Simulation summary

Q: What does DFT-r2SCAN give for an ultrathin sheet of arsenic tritelluride (As₂Te₃) (+1.2% in-plane biaxial strain)?
A: The hole mass (harmonic mean over directions) is 0.291 m_e, the energy relative to the unstrained cell is 1.640 meV/atom and the mean in-plane stress, positive in tension is 0.542 N/m.

Q: What does DFT-PBE give for a sheet of GeSe (+1.5% biaxial strain in its plane)?
A: The hole mass (harmonic mean over directions) is 0.273 m_e, the energy relative to the unstrained cell is 2.350 meV/atom and the mean in-plane stress, positive in tension is 0.719 N/m.

Task: estimate the DFT-PBE result for Sc₂MgHfO₆ (R3̄, No. 148) (at p = 3 GPa).
Answer: hole mass (harmonic mean over directions) 2.916 m_e

Task: estimate the DFT-PBEsol result for Sn₃TeSSe₄ (Cm, No. 8) (remark: doubtful).
Answer: hole mass (harmonic mean over directions) 0.484 m_e

Task: estimate the LAK result for Ge₂ZrSnO₆ (Amm2, No. 38).
Answer: hole mass (harmonic mean over directions) 1.152 m_e

Q: What does DFT-PBEsol give for NaBiS2 (R-3m) (-1.6% biaxial strain in the (0001) plane) (remark: doubtful)?
A: The hole mass (harmonic mean over directions) is 1.125 m_e.

Q: What does GFN1-xTB (tight binding) give for W₃MoS₈ (Pmm2, No. 25) (+0.8% equibiaxial strain in (010))?
A: The hole mass (harmonic mean over directions) is 0.738 m_e, the energy relative to the unstrained cell is 1.521 meV/atom and the mean in-plane stress, positive in tension is 1.750 GPa.

Task: estimate the PW91 result for MoWO₆ (P4/mmm, No. 123) (remark: doubtful: the gap is so narrow that the bands may be inverted).
Answer: hole mass (harmonic mean over directions) 1.923 m_e

Q: What does DFT-PBEsol give for Li₂SrNb₂O₇ (Cmcm, No. 63) (uniaxially strained by -1.5% along [010], zero transverse strain) (remark: doubtful)?
A: The hole mass (harmonic mean over directions) is 2.583 m_e.

Task: estimate the DFT (LDA) result for an ultrathin sheet of tungsten ditelluride (WTe₂).
Answer: hole mass (harmonic mean over directions) 0.416 m_e

Task: estimate the DFT-PBEsol result for CsKPb2Br6 (P4/mmm).
Answer: hole mass (harmonic mean over directions) 0.138 m_e

Task: estimate the DFT-r2SCAN result for Cs₂InTlH₆ (Fm3̄m, No. 225).
Answer: hole mass (harmonic mean over directions) 0.236 m_e

Q: What does DFT-PBEsol give for CdZnS₂ (P3m1, No. 156) (+1% equibiaxial strain in (0001))?
A: The hole mass (harmonic mean over directions) is 0.395 m_e, the energy relative to the unstrained cell is 1.299 meV/atom and the mean in-plane stress, positive in tension is 1.119 GPa.

Task: estimate the DFT-r2SCAN result for Zn₂HfSnO₆ (R3, No. 146) (+1.6% equibiaxial strain in (101̄0)) (remark: doubtful).
Answer: hole mass (harmonic mean over directions) 1.899 m_e

Task: estimate the DFT-r2SCAN result for SnSi₂Ge₃ (Imm2, No. 44).
Answer: hole mass (harmonic mean over directions) 0.089 m_e

Task: estimate the optB88-vdW result for ScH₂F (P4/mmm, No. 123).
Answer: hole mass (harmonic mean over directions) 0.671 m_e